1. TaTe4 (space group P4/mcc), interstitial helium atom (He(i)): r²SCAN binding energy of one added He atom -0.06 eV, volume that one added He atom takes up 10.9 Å³, change of the cell's net moment with one He atom added 0.00 μB
2. TiP (space group P6_3/mmc), interstitial helium atom (He(i)): r²SCAN binding energy of one added He atom -2.97 eV, volume that one added He atom takes up 7.0 Å³, change of the cell's net moment with one He atom added 0.00 μB
3. Sc2GeN (space group P6_3/mmc), interstitial helium atom (He(i)): r²SCAN binding energy of one added He atom -2.18 eV, volume that one added He atom takes up 9.0 Å³, change of the cell's net moment with one He atom added 0.00 μB
4. orthorhombic InLaO3 (space group Pnma), interstitial helium atom (He(i)): r²SCAN binding energy of one added He atom -1.53 eV, volume that one added He atom takes up 3.1 Å³, change of the cell's net moment with one He atom added 0.00 μB
5. TaY3N4 (space group Cmmm), interstitial helium atom (He(i)): r²SCAN (remark: in a cell of 16 atoms) binding energy of one added He atom -2.80 eV, volume that one added He atom takes up 4.5 Å³
6. Ni3Co7 (space group Amm2), interstitial helium atom (He(i)): r²SCAN binding energy of one added He atom -4.95 eV, volume that one added He atom takes up 7.5 Å³, change of the cell's net moment with one He atom added 0.00 μB
7. AgOsGd2 (space group P4/mmm), interstitial helium atom (He(i)): r²SCAN binding energy of one added He atom -1.68 eV, volume that one added He atom takes up 11.4 Å³, change of the cell's net moment with one He atom added -0.40 μB
8. ZrIrP (space group Pnma), interstitial He: r²SCAN binding energy of one added He atom -3.86 eV, volume that one added He atom takes up 6.7 Å³, change of the cell's net moment with one He atom added 0.00 μB